{"compound": "a-InGaZnO4 (low density, 5.24 g/cc)", "system": "O atom (bonded to 1 Ga and 2 Zn; 3.30 Å from the defect) at interstitial H (charge -1; as a hydroxyl; nearest metals Ga at 2.5 Å, In at 2.6 Å, Zn at 2.8 Å, In at 3.0 Å and In at 3.1 Å)", "method": "r2SCAN meta-GGA", "remark": "such values missed their lab check; a learned potential made the glass; metals trap two of the electrons, and in HSE06 such forms are almost never as stable as charge +1", "C_Q (e²qQ/h) of ¹⁷O [MHz]": 4.83, "quadrupolar asymmetry parameter ηQ": 0.14}